First-principles data

Calculations on Cr2MoAg12 (I4/m) with DFT-r2SCAN (remark: doubtful) yield an enthalpy of formation of 0.25 eV per atom.
With DFT-r2SCAN, we obtain for vacancy-ordered double perovskite Rb2SeBr6 (at 2 GPa) (remark: doubtful) a hole effective mass (harmonic mean over directions) of 0.952 m_0.